DFT (LDA) gives gamma''-NbNi3 a density of states within about 0.2 eV of the Fermi level of 0.396 states/eV per atom and a mean Fermi velocity of 4.203 10⁵ m/s.